Computed values

| crystal | space group | case | theory | remark | result |
|---|---|---|---|---|---|
| gallium(III) nitride | P6₃mc | wurtzite structure, in tension along [10-11], other stresses relaxed | DFT (PBEsol) | the same calculation in r2SCAN missed its lab check | ideal tensile strength (ITS, first local maximum in true stress) 35.3 GPa |
| a perfect crystal of hcp Ru | - | pulled normal to (10-12) at 0 K with the lateral lattice held and no shear, in its smallest cell, which allows no slip | DFT (PBEsol) | not checked against measurements | ideal strength in tension, taken as the highest normal stress 42.8 GPa |
| Zr substituting for Al at the Σ9 (221)[1-10] symmetric tilt grain boundary in CsCl-type NiAl | - | one Zr atom per 0.25 nm² of boundary, pulled along its normal at 0 K with the lateral lattice held, 56-site bicrystal 4.0 Å across at its narrowest with boundaries 14 Å apart | r2SCAN meta-GGA | not checked against measurements; a lower structure of the boundary may exist; a rearranged structure's, as it gave way in part first, so it may depend much on the loading steps; usually a few % past an instability | ideal strength in tension, taken as the highest normal stress 21.9 GPa |
| silicon dioxide | P3₁21 | α-quartz structure, in tension along [10-1-1], other stresses relaxed | HSE06 on r2SCAN geometries | the same calculation in r2SCAN missed its lab check; the functionals may not fail in the same way; the indices depend on the axes' setting, which may be turned 180° about c from the usual one | ideal strength in tension, estimated at the strain where the r2SCAN stress peaks 3.61 GPa |
| cobalt disilicide | Fm-3m | fluorite-type structure, in tension along [111], other stresses relaxed | r2SCAN meta-GGA | this method missed its lab check; the structure may change to another form before the highest stress; a finer k-mesh gives an earlier, lower first peak; in r2SCAN an instability sets in before the peak | ideal tensile strength (ITS, first local maximum in true stress) 38.6 GPa; theoretical strength as a fraction of the modulus of elasticity E 0.145 |
| titanium | P6₃/mmc | in tension along [10-10], other stresses relaxed | r2SCAN meta-GGA | this method missed its lab check; in r2SCAN the structure is unstable, or nearly so, even before it's strained; run without spin, though a magnetic state lies lower at the highest stress; sensitive to the electronic smearing; earlier instabilities weren't tested | ideal tensile strength (ITS, first local maximum in true stress) 12.4 GPa; theoretical strength as a fraction of the modulus of elasticity E 0.088 |
| elemental silicon | Fd-3m | under a constant hydrostatic tension of 2 GPa, in tension along [100], other stresses relaxed, stress and strain counted from the hydrostatic state | HSE06 on r2SCAN geometries | not checked against measurements; a rough estimate, from a coarse k-mesh | ideal strength in tension, estimated at the strain where the r2SCAN stress peaks 30.2 GPa |
| AlN | P63mc | ordered alloy with Y on 1 of 4 Al sites, wurtzite structure, neutral Al3YN4 cell of symmetry P3m1, Y fills whole (0001) planes, in tension along [0001], other stresses relaxed | DFT (PBEsol) | not checked against measurements; earlier instabilities weren't tested | ideal tensile strength (ITS, first local maximum in true stress) 30.6 GPa; ε_eng at peak tensile stress 15 %; relative change in ideal tensile strength (ITS) compared with the undoped material -25.5 % |
| Σ11 (113)[1-10] symmetric tilt grain boundary in fcc Ir | - | pulled along its normal at 0 K with the lateral lattice held, 22-site bicrystal 2.7 Å across at its narrowest with boundaries 13 Å apart, 450 eV cutoff | DFT (PBEsol) | not checked against measurements; usually a few % past an instability | ideal strength in tension, taken as the highest normal stress 40.0 GPa |
| Ga2O3 | C2/m | β-gallia-type structure, axes b < c < a, β = 104°, in tension along [100], other stresses relaxed | RPBE | the same calculation in r2SCAN missed its lab check | ideal tensile strength (ITS, first local maximum in true stress) 6.92 GPa |
| moly disilicide | I4/mmm | C11b structure, in tension along [100], other stresses relaxed | DFT (PBEsol) | the same calculation in r2SCAN missed its lab check; in r2SCAN an instability sets in before the peak | ideal tensile strength (ITS, first local maximum in true stress) 36.6 GPa |
| C solute occupying an interstice in the Σ9 (114)/[1-10] symmetric tilt GB of bcc Mo | - | one C atom per 0.21 nm² of boundary, pulled along its normal at 0 K with the lateral lattice held, 36-site bicrystal 4.5 Å across at its narrowest with boundaries 14 Å apart | DFT (PBEsol) | not checked against measurements; usually a few % past an instability | ideal strength in tension, taken as the highest normal stress 38.9 GPa |